Calculated properties

Q: What does DFT (PBEsol) give for magnesium mercury zinc selenide (Mg2HgZn2Se5) (I-4m2) (pressurized to 0.5 GPa)?
A: The average volume per atom is 25 A^3/atom.

Task: estimate the PET-MAD-S 1.6 (machine-learned potential) result for Zn3CdAs4P4 (P1).
Answer: polycrystalline shear wave velocity 2.445 km s⁻¹ and Debye temperature Θ_D from the average sound velocity 292.7 K

Task: estimate the TM result for HfZrV10 (C2/m).
Answer: density of states within about 0.4 eV of the Fermi energy 1.633 states/eV per atom

Task: estimate the DFT (PBEsol) result for ScIn2AlN4 (C2/m).
Answer: computed energy gap 1.6 eV